Calculated properties

[transition-state theory on r2SCAN+rVV10] clean (111) facet of Cu, reaction Hf(OtBu)4 → Hf(OtBu)3* + OtBu* (Hf(OtBu)4 = tetrakis(tert-butoxo)hafnium) at a full inhibitor layer of pyridine (bound by pyridine → C5H4N* + ½ H2; 4.7 per nm²), less one molecule per cell,, lateral cell area 1.48 nm², under 10 Pa of gas (remark: not checked against measurements; a surface atom is drawn up, over an unknown barrier; from a constrained structure, not a true saddle; with estimated vibrations): log10 of the prefactor of the reaction from the adsorbed state in s⁻¹ (250 °C) = 12.7, log10 of the rate constant of the reaction from the adsorbed state in s⁻¹ (250 °C) = -21.6
[HSE06 at r2SCAN's lattice] Si, Cl in an interstitial position (Cl_i), charge +1, C2 symmetry, atom: the defect's Cl, with 2 Si as neighbours (remark: further local modes may be missing): single-atom (Einstein) wavenumber (stiffest axis, with all other atoms held, 64-site cell, one k-point) = 411 cm-1
[ωB97M-V//ωB97X-D3(BJ)] gaseous GaH2(NMe2), name: (dimethylamido)dihydridogallium (remark: not checked against measurements; the ion is at best metastable): adiabatic electron affinity = -0.05 eV, anion vertical detachment energy = 0.71 eV
[DFT (PBEsol)] Al0.83Sc0.17N in the flat-layer P6_3/mmc-type hexagonal structure (planarity imposed), 4.17% of cation sites occupied by Y, relaxed lattice parameters and positions (zero stress), one Al38Sc8Y2N48 SQS, no configurational averaging (remark: not checked against measurements): lattice constant a = 3.395 Å, lattice constant c = 4.266 Å
[r2SCAN-D4/SMD//B3LYP-D4] aqueous-phase water attack on the phosphosilicate glass (PSG) model cluster PO(OH)2-OSi(OH)3 with rupture of the P–O bond, in pure water, 3 extra waters treated explicitly, direct reaction without adduct formation, not the most favorable pathway found (remark: this method missed its lab check): Gibbs energy barrier at 25 °C (largest rise from the reactants or any minimum reached first) = 145.2 kJ/mol
[r2SCAN ΔSCF on r2SCAN+rVV10 geometries] amorphous SiO2 surface at a coverage of 4.1 OH per nm², Si atom (in C4H11O3Si; bonded to 3 O, and to O of the surface) of the adsorbed product of the step O-Si(OEt)3* + H2O → O-Si(OH)(OEt)2* + EtOH (earlier: Si(OEt)4 binds at O-H and loses OEt as EtOH), at a coverage of 0.69/nm² (remark: not checked against measurements; one small patch, and a learned potential made the glass; the surface is metastable, as it has a lower form; the product may have lower forms): core-level Si 2p3/2 binding-energy shift (relative to Si bonded to 4 O in gaseous Si(OEt)4) = 0.66 eV, initial-state part of the Si 2p3/2 shift (relative to Si bonded to 4 O in gaseous Si(OEt)4) = 1.08 eV, final-state (screening) part of the Si 2p3/2 shift (relative to Si bonded to 4 O in gaseous Si(OEt)4) = -0.42 eV
[harmonic transition-state theory on rev-vdW-DF2] scission of surface-bound SiH2OH into surface-bound SiH2 and OH on Mo(110) (remark: this method missed its lab check on barriers): log10 of the forward rate constant in s⁻¹ (200 °C) = 7.3, log10 of the forward rate constant in s⁻¹ (300 °C) = 8.2, log10 of the forward rate constant in s⁻¹ (400 °C) = 8.8, log10 of the backward rate constant in s⁻¹ (300 °C, per site at unit coverages) = 5.1
[ωB97M-V/SMD//B3LYP-D4 with no outer waters] stepwise complex formation reaction [AuCl(H2O)3]²⁺ + Cl⁻ ⇌ [AuCl2(H2O)2]⁺ + H2O in aqueous medium (remark: this method missed its lab check; the method's mean absolute error on like measurements is 8.1 log units): log10 of the binding constant at 25 °C = 25.4, standard Gibbs energy of reaction at 25 °C = -144.7 kJ/mol
[DFT (r2SCAN)] the Au adatom on Al-terminated P21/m AuAl(001), ideal cut, lowest-energy termination, cell with β = 92° (remark: not checked against measurements; its lowest form is Al vacancy plus Al adatom plus Au adatom; a lower path may exist; this ideal face wouldn't be stable in equilibrium): Vineyard attempt frequency (along [010]) = 1.4 THz, magnitude of the saddle's imaginary frequency (along [010]) = 0.6 THz
[HSE06 on r2SCAN geometries (VASP)] GaP (F-43m), substitutional Sc on the Ga sublattice at an anti-phase boundary on (110), laterally shifted from the ideal geometry, q = 0, referenced to the corresponding bulk site (remark: not checked against measurements; the reference site may not be converged): site energy (0.9 Å from the fault's middle, beside 3 P and 1 Ga) = 0.793 eV, site energy (2.9 Å from the fault's middle, beside 4 P) = -0.165 eV
[HSE06 on r2SCAN geometries] amorphous In-Ga-Zn-O (In:Ga:Zn = 1:1:2), Ga atom (bonded to 4 O at 1.80 to 1.87 Å), pristine, quenched model 2 (remark: such values missed their lab check; a learned potential made the glass; the sign means little, as η is near 1): quadrupole coupling C_Q of ⁷¹Ga = 13.3 MHz
[r2SCAN+rVV10//rev-vdW-DF2] CH2CHCH2(ads) on Pt(111), slab cell with a surface area of 1.29 nm² (remark: a forced packing, past saturation): mean formation energy per adsorbate (7.0 per nm², against CH4(g) and H2(g)) = 3.25 eV
[B3LYP-D4/C-PCM] aqueous cleavage of the Si-O bond of SiF3-OSO2OH (a cluster model of SiO2 in sulfuric acid) by HF2⁻, explicit solvation by 3 further H2O, 1 mol dm⁻³ etchant, by an associative mechanism (remark: this method missed its lab check): Gibbs energy rise at 25 °C (between the two points that set ωB97M-V's barrier) = 20.5 kJ/mol
[r2SCAN+rVV10] single Na atom on freestanding 1H-WSe2 monolayer with two adjacent Se column vacancies (four Se atoms missing), as adsorbed (remark: this method missed its lab check): distance from the sheet's mid-plane = 2.83 Å
[ωB97M-V//ωB97X-D3(BJ)] reactant complex (RC) for the insertion reaction TaI5 + SiCl2 → Ta(SiCl2I)I4 in the gas phase, S = 0 (remark: not checked against measurements): enthalpy at 298 K relative to the separated reactants = -51.6 kJ/mol
[DFT (PBEsol)] D022 NbNi3, r2SCAN-relaxed structure: ballistic conductance per area (across the (001) plane) = 0.463 ×10¹⁵ S/m², ballistic conductance per area (across the (100) plane) = 0.578 ×10¹⁵ S/m², ballistic conductance per area (across the (110) plane) = 0.637 ×10¹⁵ S/m², ballistic conductance per area (across the (101) plane) = 0.559 ×10¹⁵ S/m², ballistic conductance per area (across the (111) plane) = 0.617 ×10¹⁵ S/m²
[r2SCAN-D4//ωB97X-D3(BJ)] vapor-phase conversion of RhCl(CO)2 and SiH2I2 into RhI(CO)2 and SiH2ClI by exchange of ligands (remark: not checked against measurements): reaction enthalpy at 298 K = -41.7 kJ/mol
[PBEsol on HSE06 geometries] c-In2O3, In vacancy (VIn), charge +2, spin 3/2, on the In site with 6 O at a mean 2.19 Å, about C2 symmetry, nucleus: In with 6 O at 2.15 to 2.24 Å, 4.79 Å from the atom with the most spin (remark: a lower, rearranged state exists; the state is in doubt; the ground state is unsure; not a gapped ground state in this method; the isotropic part lacks core polarization): isotropic ¹¹⁵In hyperfine coupling a = -11.2 MHz, axial ¹¹⁵In hyperfine coupling b (A∥ = a + 2b) = -0.26 MHz
[rev-vdW-DF2] 4H-SiC(0001), with one OH on each top Si atom, ordered monolayer of the silanetriol C12H28O3Si (O-H* + R-Si(OH)3 → O-Si(OH)2R* + H2O, R = dodecyl), coverage 4.88 molecules nm⁻², 2 per surface cell (remark: this kind of calculation missed its lab check; on the hexagonally stacked one of this polytype's two terraces; such changes were mostly too negative; the silanes aren't cross-linked): change in work function on coating (the step in the vacuum level, with no band bending) = -0.05 eV
[hybrid DFT (HSE06)] oxygen vacancy (V_O) close to the interface between amorphous Al2O3 and amorphous InGaZn4O7, layer: amorphous InGaZn4O7, distance from interface 1: 5.0 Å, bonded atoms: 1 Ga + 3 Zn (remark: one site in one model; includes a wider rearrangement of the stack; a lower structure may be missing; this method missed its lab check): effective correlation energy U (charge +1) = -1.32 eV
[HSE06 + Boltzmann transport with a constant mean free path] antiperovskite Y3AlC, r2SCAN-relaxed structure (remark: the same calculation in r2SCAN missed its lab check; its Fermi surface is small, so slight doping could change this greatly): ordinary weak-field Hall coefficient at 295 K (negative if electron-like) = -155 ×10⁻¹⁰ m³/C
[DFT (r2SCAN)] polar orthorhombic (space group No. 29) Hf0.5Zr0.5O2 co-substituted with Gd (3.12% of cation sites) and Ga (3.12% of cation sites) plus compensating O-site vacancies (1.56% of O sites), relaxed lattice parameters and positions (zero stress), one Hf15Zr15GdGaO63 SQS, no configurational averaging (remark: not checked against measurements): mean optical permittivity = 4.81
[transition-state theory with Eckart tunneling on r2SCAN-D4//ωB97X-D3(BJ)] the gas-phase ligand exchange Ir(acac)(CO)2 + BH3 → IrH(CO)2 + BH2OC(CH3)(CHC(CH3)(O)), acac: acetylacetonate (remark: not checked against measurements; overstated, as the saddle lies below the reactants): log10 of the rate constant in cm³ molecule⁻¹ s⁻¹ (100 °C, high-pressure limit) = -10.6, log10 of the rate constant in cm³ molecule⁻¹ s⁻¹ (200 °C, high-pressure limit) = -11.2, log10 of the rate constant in cm³ molecule⁻¹ s⁻¹ (300 °C, high-pressure limit) = -11.5, log10 of the rate constant in cm³ molecule⁻¹ s⁻¹ (400 °C, high-pressure limit) = -11.7
[LAK on r2SCAN geometries] amorphous In-Ga oxide (In:Ga = 1:2), O atom (bonded to 2 In and 1 Ga at 1.88 to 2.13 Å), defect-free, quenched sample 2 (remark: such values missed their lab check; a learned potential made the glass): quadrupole coupling C_Q of ¹⁷O = 4.56 MHz